Simulation summary

r2SCAN meta-GGA run on (10-2) ordered Hf0.25Ti0.75O2 surface (No. 2), top layer HfTiO6, then 2 Ti finished: E_surf = 1.22 J/m²